Calculated properties

r²SCAN+rVV10 gives CdGaCl5 (C2/c, #15) a calculated minimum direct energy gap of 3.34 eV.